Computed values

AM05 predicts that Sr4MgTe5 (space group I4/mmm) has a hole conductivity effective mass (directional harmonic mean) of 0.372 mₑ.
SCAN gives C₃₂H₂₂Br₂O₂ (space group #2) (remark: doubtful) a hole conductivity effective mass (directional harmonic mean) of 1.453 mₑ.